First-principles data

When the (11-20) surface plane of AuCuSn2 (P-3m1, #164) (8.5 Å film) is calculated with PBE (remark: doubtful: it includes the strain energy of another functional's geometry), the surface energy is 0.7 J/m².